GGA-PBE run on cubic SrVO3, -1.5% biaxial strain in the (110) plane (remark: doubtful) finished: spin polarization near the Fermi level = 14.53 %, highest spin magnetic moment among all atomic sites = 0.306 Bohr magnetons, strain energy per atom = 6.352 meV atom⁻¹
optB88-vdW run on VMoS2Se2 in P3m1, No. 156, +1.5% biaxial strain in the (0001) plane finished: spin polarization near the Fermi level = -47.15 %, highest spin magnetic moment among all atomic sites = 0.732 Bohr magnetons
GGA-PBEsol run on CoI2, 2D form, on the lattice of FeI2 finished: spin polarization near the Fermi level = 94.32 %, highest spin magnetic moment among all atomic sites = 0.881 Bohr magnetons
rSCAN run on BiRuO3 in R3m, No. 160 (remark: doubtful) finished: spin polarization near the Fermi level = -98.11 %